Ta2W2Se7Te (space group P1), uniaxial strain ∥ [001]: +2.4%, transverse dimensions constant | r2SCAN+D3(BJ) (remark: doubtful) | electronic density of states near the Fermi level (within about 0.4 eV) 0.451 states/eV per atom
Sc3AlB2N6 (space group Amm2) | rev-vdW-DF2 | electronic density of states near the Fermi level (within about 0.4 eV) 0.146 states/eV per atom
Sn3C2Ge (space group P6_3mc), (11-20) biaxial strain, ε∥ = +3%, ε⊥ = 0 | DFT-PBEsol | electronic density of states near the Fermi level (within about 0.4 eV) 0.228 states/eV per atom | average in-plane normal stress (+ tensile, − compressive) 5.210 GPa
NaLiFe4O6 (space group P-3m1) | DFT (LDA) | electronic density of states near the Fermi level (within about 0.4 eV) 0.629 states/eV per atom | spin polarization near EF -48.97 % | largest atomic spin magnetic moment 3.572 μ_B
IrCo7Si4 (space group Pmm2) | WC | electronic density of states near the Fermi level (within about 0.4 eV) 0.964 states/eV per atom | spin polarization near EF -3.55 % | largest atomic spin magnetic moment 0.194 μ_B
MnP-type IrSi (space group Pnma) | AM05 | electronic density of states near the Fermi level (within about 0.4 eV) 0.387 states/eV per atom
TiNbAlC (space group P-6m2), P-6m2-type order, 0% pairs of dissimilar atoms | optB88-vdW | electronic density of states near the Fermi level (within about 0.4 eV) 0.383 states/eV per atom | energy relative to the ordered P-3m1 structure 2.990 meV per atom
AlB7N6P2 (space group Pm) | DFT (LDA) | electronic density of states near the Fermi level (within about 0.4 eV) 0.118 states/eV per atom